First-principles data

| crystal | space group | case | theory | remark | result |
|---|---|---|---|---|---|
| Zr2PdNi3In2 | P-4m2 | Ti substituting for Zr, 1 in 8 | N12 | - | density of states within about 0.4 eV of the Fermi level 0.716 states/eV per atom |
| Li6S2Se | C2/m | O substituting for S, 1 in 8 | MACE-MPA-0 (machine-learned potential) | - | substitution energy -0.41 eV |
| Mg2GaAl2 | P2/m | (001) face, 13.8 Å slab | MS-B86bl | - | calculated band gap 0.00 eV |
| ordered Cs0.5Rb0.5KPdTe2 | C2 | - | PBEsol | doubtful | electron effective mass 0.44 electron masses |
| Sc3AsS2 | P-3m1 | (10-10) face, 6.4 Å slab | v2-sregTM | - | density of states within about 0.2 eV of the Fermi level 0.526 states/eV per atom |
| ordered Mg0.2Cd0.8Se0.4Te0.6 | R3m | - | LDA | - | formation energy -0.47 eV per atom |
| TiRh2Al3 | - | thin film exposing the (110) face, film thickness ~8 Å, plane indexed on the ordered lattice | PBEsol | - | work function 4.56 eV |
| NaMgSO4F | C2/c | neutral magnesium on the sulfur site, 32-atom simulation cell | N12 | - | onset of strong absorption (10 per μm) 7.851 eV; reflectance at 589 nm 3.401 %; refractive index at 589 nm 1.402; extinction coefficient at 589 nm 0.190; refractive index at 193 nm 1.689; extinction coefficient at 193 nm 0.056 |
| ZrCr3Mo3P4 | P-6m2 | - | SevenNet-l3i5 (machine-learned potential) | - | elastic constant C44 86.68 GPa; highest zone-centre vibration of the computed cell 404.9 cm⁻¹; energy of mixing from ZrCr6P4 and ZrMo6P4 in the P-6m2 structure 31.43 meV/atom; Poisson's ratio (Hill average) 0.362; longitudinal speed of sound in a polycrystal 6.437 km/s; transverse speed of sound in a polycrystal 2.989 km/s |
| SnZnO2 | P-1 | (001) face, 4.4 Å slab | HSE06 | - | ionization energy 5.88 eV |
| V3Mo | Cmcm | (010) surface, 4.2 Å film | PET-OMAD-S (machine-learned potential) | - | surface energy 2.58 J/m² |
| Lu2VBiO8 | I-4 | - | BLYP+U | doubtful: it includes the strain energy of another functional's geometry | energy of mixing from LuVO4 and LuBiO4 in the I41/a structure 22.54 meV/atom |
| TiMo2Si2Ge4 | C2 | - | HSE06 | - | calculated band gap 0.00 eV |
| AgIn5 | P4/mmm | substitutional cadmium impurity at the indium site (site 3 of 3), substitution level 1/20 | r2SCAN | - | substitution energy 0.01 eV |
| alpha-NbPd3 | - | substitutional yttrium impurity at the niobium site, substitution level 1/9 | PBEsol | - | substitution energy -1.25 eV |
| AlSiTe | R-3m | - | r2SCAN+rVV10 | - | electron effective mass 0.66 electron masses |
| Sn3Se4 | C2/m | (001) face, 18.6 Å slab | PBEsol | - | surface energy 0.50 J/m² |
| ZrTi6Sb6 | P6/mmm | Hf substituting for Ti, 1 in 12 | r2SCAN+SOC | - | density of states within about 0.4 eV of the Fermi level 0.524 states/eV per atom |
| ordered GeS0.25Se0.75 | P2_1 | substitutional antimony impurity at the germanium site (site 4 of 4), substitution level 1/16 | LDA | doubtful: it includes the strain energy of another functional's geometry | substitution energy 0.67 eV |
| ordered Ge0.4375Si0.5625 | Cm | - | r2SCAN | - | calculated widest gap near the Fermi level 0.697 eV; calculated gap between filled and empty levels 0.697 eV |
| ordered Mg0.5Cd0.25Zn0.25Te | Pmm2 | neutral tellurium monovacancy (next to 2 Cd and 2 Mg), 32-atom simulation cell | PBE0+SOC | - | calculated widest gap near the Fermi level 2.880 eV; calculated gap between filled and empty levels 2.880 eV |
| TeSO4 | Cc | substitutional chlorine impurity at the oxygen site (site 2 of 4), substitution level 1/16 | LDA | - | net spin moment of the cell 1 μB; largest spin moment on one atom 0.317 μB |
| LiTbSe2 | R-3m | (11-20) face, 6.0 Å slab | PBEsol | - | largest spin moment on one atom 5.904 μB |
| Ta5CN4 | P-6m2 | - | SevenNet-0 (machine-learned potential) | - | formation energy -0.85 eV per atom |
| TiIn2 | Cmmm | - | r2SCAN | - | formation energy -0.17 eV per atom |
| PdAgO2 | C2/m | - | HSE06 | - | volume 13.9 Å³ per atom |
| LiSbO3 | R-3c | (11-20) surface, 10.4 Å film | HSE06 | - | calculated band gap 2.86 eV |
| Ta2Nb4CN5 | C2/m | neutral carbon on the nitrogen site (next to 5 Nb and 1 Ta), pure-element reservoirs, 36-atom supercell | r2SCAN+SOC | doubtful: it includes the strain energy of another functional's geometry | formation energy 1.29 eV |
| chalcopyrite ZnGeSb2 | - | substitutional tin impurity at the antimony site, substitution level 1/16 | LDA | doubtful: it includes the strain energy of another functional's geometry | substitution energy 0.37 eV |
| CsRbHCl | R3m | (11-20) surface, 9.1 Å film | PBEsol | - | calculated band gap 2.77 eV |
| MgY2Sc | P4mm | (110) face, 14.9 Å slab | LDA | doubtful: it includes the strain energy of another functional's geometry | surface energy 1.05 J/m² |
| Ni2CuAl | Pmmm | (110) surface, 6.2 Å film | r2SCAN | - | work function 4.89 eV |